Computed values

Crystal  Method  Remark  Bond dissociation energy at 0 K [eV]
unimolecular decomposition of LaBr2(g) to LaBr(g) and Br(g)  PBE0-D3(BJ)//ωB97X-D3(BJ)  not checked against measurements; a ground state's spin is unsure  4.57
gas-phase dissociation InMe3(NMe3) → InMe2(NMe3) + CH3  PBE0-D3(BJ)//ωB97X-D3(BJ)  not checked against measurements  2.74
Ru(allyl)(g) → Ru(g) + allyl(g)  r2SCAN-D4//ωB97X-D3(BJ)  not checked against measurements; an atom's spin-orbit lowering may be too small  2.66
unimolecular decomposition of MoH5(g) to MoH4(g) and H(g)  r2SCAN-D4//ωB97X-D3(BJ)  not checked against measurements  2.09